Simulation summary

Formula  Symmetry  Theory  Remark  Energy relative to the P2/m order [meV/atom]
triclinic Ba4 I2 S1 Te1  P-1, No. 2  HSE06  doubtful: it includes the strain energy of another functional's geometry  21.98